Q: What does DFT (PBEsol) give for a (11$\bar{2}$0) slab of Ca$_{2}$Zn$_{2}$SiGe in P$\bar{6}$m2 (slab thickness = 8.4 Å) (remark: doubtful: the gap is so narrow that the bands may be crossed or inverted)?
A: The calculated E$_{gap}$ is 0.14 eV.

Task: estimate the r2SCAN meta-GGA result for Zr4HF3 in I-42m.
Answer: calculated E$_{gap}$ 0.00 eV